TaNbO$_5$ [Pmc2$_1$] was studied in DFT-PBEsol, where its mass per unit volume equals 4.848 g/cc, its avg. NN distance r$_{NN}$ equals 1.855 Å, its length of lattice vector a equals 3.559 Å, its lattice parameter b equals 5.681 Å, its lattice constant c equals 11.99 Å and its mean interatomic distance between tantalum and its 5 nearest neighbouring atoms equals 1.926 Å.